First-principles data

## Co2Ge3S3 [R-3]
DFT (r2SCAN) results
D_calc: 5.54 g cm⁻³
decomposition energy ΔE_d (compound minus competing phases): 72 meV/atom
atomisation energy per atom: 4.09 eV atom⁻¹
density of states at the Fermi level: 0.01 per eV per atom
measured: CoGe1.5S1.5 (alloy, skutterudite-type, ordered anions, R3): density 5.57 g/cm³ (298 K, X-ray density)

## Co2IO6 [P312]
hybrid DFT (HSE06) results
computed smallest direct band-gap energy E_g,dir: 3.25 eV

## potassium cobalt oxide (KCoO2) [Cmcm]
r2SCAN+rVV10 results
D_calc: 3.24 g cm⁻³
atomisation energy per atom: 4.37 eV atom⁻¹
measured: KCoO2 (tetragonal, P4/nmm): density 3.65 g/cm³ (powder, directly measured, not X-ray density)

## dysprosium gold silicide (DyAuSi) [P-6m2]
DFT (r2SCAN) results
D_calc: 10.43 g cm⁻³
decomposition energy ΔE_d (compound minus competing phases): 10 meV/atom
density of states at the Fermi level: 0.49 per eV per atom

## BaLaCuTe3 [Cmcm]
HSEsol results
magnetic moment: 0.00 μB per atom

## NaCo3CrS5 [R3m]
DFT (r2SCAN) results
computed smallest direct band-gap energy E_g,dir: 0.84 eV

## cesium rubidium manganese sulfide (Cs4RbMnS4) [I222]
DFT-PBE results
magnetic moment: 0.00 μB per atom

## CsTlGe2Br6 [Fm-3m]
HSEsol results
ΔH_f: -0.93 eV atom⁻¹